Computed values

bare Ru(0001) slab, TiCl4 adsorbed on a full inhibitor layer of acetylacetone (enol) (bound by Hacac → C5H7O2* + ½ H2; 2.5 per nm²), less one molecule per cell,, 1.57 nm² surface unit cell, gas-phase pressure of 10 Pa / transition-state theory on rev-vdW-DF2//r2SCAN+rVV10 (remark: not checked against measurements; with estimated vibrations) / log10 of the equilibrium fractional coverage by the intact molecule, ignoring reactions (250 °C): -2.9
ZrO2 (polar orthorhombic Pca2₁) doped with Mg on 3.12% of the cation sublattice and charge-balanced by vacancies on 1.56% of O sites, (111) thin film, in-plane biaxial strain -2%, one Zr31MgO63 quasirandom supercell, homogeneous ferroelectric switching along the Pbcm path in which O²⁻ penetrates the cation planes / PBEsol (remark: the same calculation in r2SCAN+rVV10 missed its lab check; real films switch at far lower fields) / intrinsic coercive field from the path's steepest slope (forward): 13.5 MV/cm / intrinsic coercive field from the path's steepest slope (backward): 13.8 MV/cm
Pca2_1 ZrO2:(Y,Sc) with 3.12% Y and 3.12% Sc on the cation sublattice and 1.56% charge-compensating V_O on the O sublattice, σ = 0, Zr30YScO63 SQS (one configuration), monodomain, direction 1 = longest axis, direction 3 = +P defined from the fluorite structure / r2SCAN+rVV10 (remark: not checked against measurements) / piezoelectric constant e33: -1.46 C/m² / piezoelectric constant e31: -1.34 C/m² / piezoelectric constant e32: -1.67 C/m² / piezoelectric constant e15: -0.19 C/m² / piezoelectric constant e24: 0.73 C/m²
gaseous Ga(tBu)⁺, doublet, cation of: (tert-butyl)gallium / ωB97X-D3(BJ) / Hirshfeld charge on the Ga atom: 0.63 e / Hirshfeld charge on the tert-butyl ligand: 0.37 e / Hirshfeld spin population on the Ga atom: 0.32 / Hirshfeld spin population on the tert-butyl ligand: 0.69